Calculated properties

Crystal & Space group & Case & Theory & Remark & Result \\
\hline
brookite (TiO$_{2}$) & - & +0.75% isotropic strain within the (001) plane & CHGNet 0.3.0 (machine-learned potential) & - & strain energy E$_{s}$ 0.879 meV/atom; average in-plane stress (tensile positive) 1.651 GPa \\
Sr$_{2}$TeSeV$_{4}$O$_{16}$ & C2/m & uniaxially strained by +1.5% along [100] & PBEsol & - & m$_{e}$* 1.14 m_0 \\
CoTiVO$_{4}$ & Cm & - & PBEsol & - & formation energy per atom -2.13 eV/atom \\
Sc$_{6}$SeTe$_{8}$ & P3m1 & +2% isotropic strain within the (0001) plane & r2SCAN+rVV10 & - & a 4.187 angstrom; lattice parameter c 29.93 angstrom; crystal density 5.003 g/cm3; average nearest-neighbour interatomic distance 2.867 angstrom; min. Sc–1NN distance 2.668 angstrom; longest Sc–X distance (X = first-shell neighbor) 3.071 angstrom \\
WMo$_{2}$ & P$\bar{1}$ & at 10 GPa & WC & - & average DOS within approximately ±0.2 eV of the Fermi level 0.569 states/eV per atom \\
Na$_{4}$K$_{2}$I$_{5}$Cl & C2/m & same cell size and shape as Na$_{4}$Ag$_{2}$I$_{5}$Cl & r²SCAN & - & m$_{h}$* (harmonic average over directions) 0.821 m_0 \\
Ca$_{2}$BiTaO$_{6}$ & C2/m & - & MACE-MPA-0+D3(BJ) (machine-learned potential) & - & volume 14.1 Å³/atom \\
ordered In$_{0.25}$Ga$_{0.75}$P$_{0.5}$Sb$_{0.5}$ & Cmm2 & uniaxially strained by -1.5% along [100] & N12 & - & calculated band gap 0.00 eV \\
Cu$_{2}$CdSnSeS$_{3}$ & P1 & - & r²SCAN & doubtful: the gap is so narrow that the bands may be inverted & m$_{h}$* (harmonic average over directions) 0.425 m_0 \\
TiSi2-type RuAl$_{2}$ & - & - & PET-OMat-S (machine-learned potential) & - & compression modulus 164 GPa \\
C$_{14}$H$_{24}$N$_{2}$NiO$_{15}$P$_{4}$ & C2/c & - & SCAN+rVV10 & - & maximum spin magnetic moment on a single atom 1.681 μ_B \\
ordered Mg$_{0.2}$Cd$_{0.8}$S$_{0.6}$Te$_{0.1}$Se$_{0.3}$ & Pm & - & SevenNet-l3i5+D3(BJ) (machine-learned potential) & - & volume 26.6 Å³/atom \\
CoTiN$_{2}$ & P3m1 & - & rVV10 & - & average DOS within approximately ±0.2 eV of the Fermi level 0.508 states/eV per atom; average electron speed at the Fermi level 2.837 10⁵ m/s \\
NiIn5 & I4/mcm & -0.75% biaxial strain in the (001) plane & LDA & - & average DOS within approximately ±0.4 eV of the Fermi level 0.366 states/eV per atom \\
Zr5S8 & R-3m & - & MACE-MPA-0 (machine-learned potential) & - & compression modulus 66 GPa \\
Nb2MoPt & P4/mmm & - & PBEsol & without LO-TO splitting & highest optical phonon frequency at Γ 237 cm⁻¹ \\